Simulation summary

r2SCAN meta-GGA gives Cu2F7KTl2 in I4/mmm a magnitude of the Cu spin magnetic moment with spin-orbit coupling of 0.74 μ_B.
r2SCAN+U gives TlCeMo2O8 in P-3m1 a magnitude of the Ce spin magnetic moment with spin-orbit coupling of 0.94 μ_B and a net spin moment with SOC of 0.99 μB per formula unit.